{"formula": "Si(100)-2×1 fully terminated by H–Si–Si–H dimers", "case": "reaction Si-H* + SiMe3(NHSiMe3) → Si-SiMe3* + SiMe3(NH2) (ligand exchange on a hydrogen-ended surface), lateral cell size 1.18 nm²", "xc": "HSE06-D3(BJ)//r2SCAN+rVV10 with a ωB97M-V cluster correction", "remark": "not checked against measurements", "energy of adsorption of the unreacted species (exothermic taken as negative) [eV]": -0.59, "ΔE_rxn (separated reactants → separated products) [eV]": 0.28, "reaction energy from isolated reactants to adsorbed products (before desorption) [eV]": -0.18, "desorption energy E_des of the gaseous product [eV]": 0.45}
{"formula": "bare Cu(111)", "case": "reaction MeSH → CH3S* + H* (by C-H scission; MeSH = methanethiol), 0.88 nm² cell", "xc": "optB88-vdW//r2SCAN+rVV10", "remark": "r2SCAN+rVV10 missed its lab check on barriers", "surface reaction barrier starting from the adsorbed state [eV]": 1.59, "ΔE_TS (vs. separated reactants) [eV]": 0.88}
{"formula": "quartz (silica)", "sg": "P3221", "case": "hydrogen–carbon defect pair (H_i–C_O), q = +1, point group C1", "xc": "RPBE at r2SCAN's lattice", "d(C–H) at the defect [Å]": 1.096}
{"formula": "AsGeSe", "sg": "Pnna", "case": "phosphorus interstitial (P_i)", "xc": "DFT-HSE06", "remark": "a lower state may be missing; the guest may have taken a host atom's site; a charge may not be stable; a further charge may be stable; this method missed its lab check", "upper limit of the stable charge-state range [e]": 3}
{"formula": "N dangling bond bonded to three Ga in the Al2O3/GaN(0001) interfacial region", "case": "1.1 Å into the GaN from interface 2, the N face, (000-1), of GaN against Al2O3, total charge 0, reaction: N• + H2 → N-H + H", "xc": "RPBE", "remark": "one path at one site in one model; the released atom ends up bonded, not free; not checked against measurements", "energy of the final state with respect to the neutral dangling bond plus free H2 [eV]": 0.26, "reaction energy from isolated reactants to isolated products [eV]": -0.02}
{"formula": "amorphous phase of InGaZnO4 (3 K/ps quench)", "case": "O atom (neighbours Ga at 1.86 Å (which has 4 O), Zn at 2.02 Å (4 O), Zn at 2.08 Å (4 O), Zn at 2.17 Å (4 O); 2.56 Å from the defect) at an O vacancy (charge +2; the missing O was bonded to 1 In and 2 Ga; nearest metals Ga at 2.4 Å, Zn at 2.7 Å, Ga at 2.7 Å, In at 2.8 Å and Zn at 2.8 Å), 1 eV line broadening, absolute energy scale set by the measured peak of ZnO", "xc": "r2SCAN with half a core hole", "remark": "such values missed their lab check; a learned potential made the glass", "O K-edge NEXAFS peak position (5th of 5) [eV]": 546.8}
{"formula": "uncovered (0001) face of ruthenium", "case": "intact adsorbed Sn(NMe2)4, coverage 0.99 × 10¹⁴ cm⁻²", "xc": "r2SCAN on r2SCAN+rVV10 geometries", "remark": "partly dissociated, with a bond stretched by over 18%; at best metastable, as a reacted form is lower", "Φ (with adsorbate) [eV]": 3.98}
{"formula": "clean TiN(100)", "case": "SiH2I2 adsorbed, 1.16 nm² supercell, gas pressure 10 Pa", "xc": "transition-state theory on rev-vdW-DF2//r2SCAN+rVV10", "remark": "not checked against measurements", "log10 of the equilibrium fractional coverage of the molecular (non-dissociated) precursor state at 250 °C, ignoring its reactions": 0.0}